* ZnAl2Te4 (space group P-42m), Ni substituting for Al, 1 in 8: r²SCAN+rVV10 M_tot per cell 3 μB, largest local magnetic moment (spin contribution) 1.309 μB
* orthorhombic AlBP2 (space group Pmn21), neutral missing Al atom (VAl), 32-atom cell: DFT (r2SCAN) M_tot per cell 1 μB, largest local magnetic moment (spin contribution) 0.280 μB
* cubic GaMo4S8 (space group F-43m), Se incorporated on the S sublattice (SeS) (3-fold site), 3.12% Se: hybrid DFT (HSE06) M_tot per cell 3.999 μB, largest local magnetic moment (spin contribution) 0.262 μB
* orthorhombic Cd5Hg2S6Se (space group Imm2), neutral missing Cd atom (VCd) (site 3 of 5), 28-atom cell: DFT-PBEsol (remark: doubtful: the moment doesn't fit the electron count, so bands are partly filled on this k-mesh) M_tot per cell 1.153 μB, largest local magnetic moment (spin contribution) 0.194 μB